Computed values

Within PBEsol, a (101)-oriented surface of triuranium silicide (space group I4/mcm) (film thickness 7.3 Å) is found to have an electronic density of states near the Fermi level (within about 0.2 eV) of 2.877 states/eV per atom. Within PBEsol, a (110)-oriented surface of La2PdGa (space group P4/mmm) (film thickness 7.7 Å) (remark: doubtful) is found to have an electronic density of states near the Fermi level (within about 0.2 eV) of 0.896 states/eV per atom. Within WC, Heusler MgNi2In is found to have an electronic density of states near the Fermi level (within about 0.2 eV) of 0.593 states/eV per atom and an average Fermi velocity of 5.758 10⁵ m/s. A (100)-cut slab of Y2RhNiAl (thickness t ≈ 8 Å (ordered-cell indices)) was studied in r²SCAN, where its electronic density of states near the Fermi level (within about 0.2 eV) equals 0.807 states/eV per atom.